Calculated properties

HSE06+D3 predicts that ZrS$_{2}$ (zirconium disulfide) (P6$_{3}$mc) (+3.6% uniaxial deformation along [0001]) has a calculated direct gap E$_{g}$,dir of 2.584 eV, a strain energy per atom of 1.299 meV per atom and a uniaxial stress σ (positive in tension) of 0.578 GPa.